Crystal	Space group	System	Theory	Remark	Result	observed
AgInSbS₄	Imma	-	r2SCAN+D3(BJ)	-	DOS near E_F (about ±0.4 eV) 0.301 states/eV per atom	-
Sr₂SeBr₂	-	sulfur dopant on a bromine site in a sheet, 1 out of 14	r2SCAN meta-GGA	-	total magnetization of the cell 1 μB; largest on-site spin moment 0.725 μB	-
Fr₂MgH₄	I4/mmm	neutral interstitial hydrogen, 35 atoms per supercell	r2SCAN+D3(BJ)-ATM	-	total magnetization of the cell 1 μB	-
Sc₈P₃S₄	C2/m	neutral sulfur vacancy (site 3 of 3), 30-atom simulation cell, with respect to the elemental phases	MACE-MPA-0 (machine-learned potential)	-	formation energy E_f 4.23 eV	-
manganese aluminum oxide spinel	-	-	SCAN	not the ground state	E_f -3.02 eV/atom	formation enthalpy -2100 kJ/mol (298 K)
InAlTe₃	R3m	-	optB86b-vdW	-	calculated energy gap 0.00 eV	-
TlCrOsO₆(112̄0) surface	P312	10.2 Å thick film	DFT (PBEsol)	doubtful: the gap is so narrow that the bands may be crossed or inverted	calculated energy gap 0.11 eV	-
Ti₄InGeC₂(112̄0) surface	P6̄m2	6.2 Å thick film	N12	-	DOS near E_F (about ±0.2 eV) 0.733 states/eV per atom	-
Ba2SnBi2	C2/m	-	GAM	-	volume 43.7 Å³ per atom	-
Re₂SeTe₃	P1̄	two-dimensional (2D) nanosheet, N = 2 layers	HSE06+D3	-	E_vac − E_CBM 3.77 eV	-
YZr₂Zn	P4mm	neutral zirconium vacancy (next to 1 Y, 4 Zn and 8 Zr), 32 atoms per supercell	HSEsol	-	DOS near E_F (about ±0.4 eV) 0.757 states/eV per atom	-
Au₈InSn₂(001) surface	C2/m	19.3 Å thick film	HSE06 hybrid DFT	doubtful: the cells may differ in a second way, such as a distortion that only some of them made, so their differences needn't come from the stated change	work function 4.52 eV	-